Simulation summary

unsupported 8-cation-layer HfO2 (011) slab cleaved from the monoclinic P21/c phase, with 1 adsorbed NH3 per face in a 37 Å² surface unit cell by r²SCAN+rVV10 (remark: the same calculation in HSE06 missed its lab check; sensitive to the arrangement of H; the k-mesh can miss a band edge) => ionisation energy (from the bulk band edge, mean of both faces) 6.16 eV
free-standing ZrO2 slab (parent phase: tetragonal P42/nmc, orientation: (110), cation layers: 6), Miller indices referred to a 3.6 × 3.6 × 5.2 Å cell, 2×1 surface cell, clean surfaces, symmetry-constrained by one-shot HSE06 on r²SCAN+rVV10 orbitals and geometries (remark: this method missed its lab check; keeps its phase only while its symmetry is held; the k-mesh can miss a band edge) => ionisation energy (from the bulk band edge, mean of both faces) 9.21 eV
free-standing Hf0.5Zr0.5O2 slab (parent phase: tetragonal P42/nmc, orientation: (001), cation layers: 4), cations ordered in alternating Hf and Zr planes, 2 H2O added to each face of the 26 Å² surface cell, Miller indices for a 3.6 × 3.6 × 5.2 Å cell by r²SCAN+rVV10 (remark: the same calculation in HSE06 missed its lab check; it may have no barrier to the lower form; sensitive to the arrangement of H; only metastable; the k-mesh can miss a band edge) => ionisation energy (from the bulk band edge, face with the higher vacuum level) 6.03 eV, ionisation energy (from the bulk band edge, face with the lower vacuum level) 5.46 eV